First-principles data

ZrGe [Pnma] by r²SCAN+rVV10 => heat of formation -0.91 eV per atom
monoclinic BiInSn4 [C2/m, No. 12] by DFT (r2SCAN) => heat of formation 0.19 eV per atom
alpha-Bi2Te3 by optB86b-vdW => heat of formation -0.22 eV per atom; vs lab value: formation enthalpy -78.7 kJ/mol, or -0.163 eV/atom (hexagonal, 298 K)
orthorhombic Cu2S2SeSn [Cmc2_1, No. 36] by r²SCANh => heat of formation -0.42 eV per atom